Calculated properties

Pt2NiCuAl6 (#156), neutral Pt self-interstitial (Pt_i), calculated in a cell of 30 atoms by r²SCAN+SOC => electronic DOS in a window of about ±0.4 eV centered on the Fermi energy 0.203 states/eV per atom
Y2GeCl2 (#166) by SevenNet-0+D3(BJ) (machine-learned potential) => lowest optical phonon frequency at Γ (imaginary shown as negative) 83.43 cm-1
La2Ni3Ge (#187), (11-20) face, film 4.1 angstroms in thickness by HSE06 (remark: doubtful: it includes the strain energy of another functional's geometry) => surface energy 1.25 J/m2
FrLiPo (P4/nmm), (100) surface, 7.7 Å film by GGA-PBEsol => ionization potential (IP) 3.91 eV
Ca2Ga3Al (Cm), (010) surface, 6.7 Å film by r²SCAN+D3(BJ) => work function Φ 3.80 eV
Fe5Co4Ni (#83), (101) face, film 10.3 angstroms in thickness by HSEsol (remark: doubtful: it includes the strain energy of another functional's geometry) => surface energy 2.93 J/m2
inverse spinel Co2TiO4 (#74), neutral Ti-on-Co antisite defect (Ti_Co) (4-fold site), 28-atom supercell, referenced to the pure elements by GGA-PBEsol (remark: not the ground state) => defect formation energy -5.36 eV
CsInBiH (P3m1), (11-20) surface, 9.5 Å film by LAK => electron affinity 2.53 eV
Ta3Nb3W2C4 (#156) by r²SCAN => cell length a 3.106 angstrom, cell length c 19.47 angstrom
Ge6SnSe8 (#148), isolated sheet, 1 monolayer by r²SCAN+rVV10 => formation energy -0.11 eV per atom
Sr2Pt3Zn6 (#189), (10-10) face, film 6.7 angstroms in thickness by SG4 => work function Φ 3.08 eV
TaNbCo3Al3 (#99), Ni dopant on a Co site (Ni_Co) (next to 4 Al, 4 Co and 4 Ta), 1 in every 12 substituted by r²SCAN+rVV10 => electronic DOS in a window of about ±0.4 eV centered on the Fermi energy 0.617 states/eV per atom, spin polarization near the Fermi level -8.80 %, total magnetic moment per cell 13.06 μ_B, maximum site-projected spin moment 1.456 μ_B
LaPd2Sb2 (#67), Ca dopant on a La site (Ca_La), 1 in every 6 substituted by PET-MAD-S 1.6 (machine-learned potential) => energy of substitution 0.97 eV
Hf3Co2Zn3 (#157), Fe dopant on a Co site (Fe_Co), 1 in every 6 substituted by r²SCAN+rVV10 => electronic DOS in a window of about ±0.4 eV centered on the Fermi energy 0.646 states/eV per atom
ZrNiGe (Pnma), (001) surface, 10.9 Å film by GGA-PBEsol => surface energy 2.58 J/m2
YAlGeO5 (#55), Si dopant on an Al site (Si_Al), 1 in every 4 substituted by r²SCAN => total magnetic moment per cell 0.944 μ_B, maximum site-projected spin moment 0.078 μ_B
MgHfZn (#129), (100) face, film 4.8 angstroms in thickness by optB88-vdW => work function Φ 3.64 eV
Zr2SnSiTe2 (#115), neutral Sn vacancy (V_Sn), 24-atom supercell, referenced to the pure elements by N12 => defect formation energy 2.57 eV
Pt4S4Se3Te (Pm) by vdW-DF2 => electronic DOS in a window of about ±0.4 eV centered on the Fermi energy 0.198 states/eV per atom
Ca2MgCu3Sn4 (C222), Hf substituting for Ca, 1 in 6 by r²SCAN+SOC (remark: doubtful: it includes the strain energy of another functional's geometry) => energy of substitution 2.03 eV
Nb3Mo3Al2C4 (#156), neutral Nb vacancy (V_Nb) (site 1 of 3), 48-atom supercell, referenced to the pure elements by r²SCAN (remark: doubtful: the cells may differ in a second way, such as a distortion that only some of them made, so their differences needn't come from the stated change) => defect formation energy 3.35 eV
Sr2Au4AgSn3 (#115), neutral Au vacancy (V_Au) (site 1 of 3), 30-atom supercell, referenced to the pure elements by OFR2 (remark: doubtful: it includes the strain energy of another functional's geometry) => defect formation energy 0.85 eV
SnGe (#194), (0001) face, 14.1 Å layer with hydrogen surface passivation by HSEsol (remark: doubtful: this k-mesh is coarse for a metal) => ionization potential (IP) 4.68 eV
La3AlO (#221) by MACE-MPA-0 (machine-learned potential) => compression modulus 69 GPa
SnHfGe2O7 (#5) by r²SCAN => formation energy -2.21 eV per atom
Ga6Al2N7P (P3m1) by HSE06 => electronic DOS in a window of about ±0.4 eV centered on the Fermi energy 0.031 states/eV per atom
PdS (#164), biaxially strained by +2% in the (0001) plane by GGA-PBEsol => electronic DOS in a window of about ±0.4 eV centered on the Fermi energy 0.576 states/eV per atom
Ca2SnTe3 (#164), (10-10) face, film 11.6 angstroms in thickness by optB86b-vdW => ionization potential (IP) 3.88 eV
GdZnPO (#166), (11-20) face, film 7.8 angstroms in thickness by GGA-PBEsol => average nearest-neighbour interatomic distance 2.264 angstrom, z_max − z_min of the slab's atomic positions 6.215 angstrom, shortest interatomic contact 2.176 angstrom
baddeleyite-type TiO2 by GGA-PBEsol => cell length a 4.780 angstrom, length of lattice vector b 4.861 angstrom, cell length c 5.002 angstrom
Fe5Zn (#65), (010) face, film 11.8 angstroms in thickness by PBEsol+DMFT => calculated E_g 0.00 eV
Pd3S (#63), (100) face, film 7.3 angstroms in thickness by v2-sregTM => work function Φ 4.22 eV